Simulation summary

wurtzite ZnO, interstitial hydrogen atom complexed with nitrogen on the oxygen site (Hᵢ–N(O)), charge +1, spin 1/2, about Cs symmetry, nucleus: Zn with 3 O at 1.89 to 1.91 Å, 1 H at 2.17 Å and 1 N at 2.30 Å, 2.3 Å from the atom with the most spin | r2SCAN on HSE06 geometries | CQ(⁶⁷Zn) 52.6 MHz | integrated spin magnetization in the atom's Voronoi volume 0.037 electrons
InGaZnO4 (P2/m), vacancy of Ga, Ga and Zn ordered in rows, charge 0, spin 1/2, about C1 symmetry, nucleus: Zn with 5 O at 1.95 to 2.24 Å, 2.94 Å from the atom with the most spin | r2SCAN on HSE06 geometries (remark: the state is in doubt) | CQ(⁶⁷Zn) 18.8 MHz | integrated spin magnetization in the atom's Voronoi volume 0.003 electrons